{"formula": "ScGeTe", "sg": "P4/nmm, #129", "xc": "AM05", "density of states within about 0.2 eV of the Fermi level [states/eV per atom]": 0.474}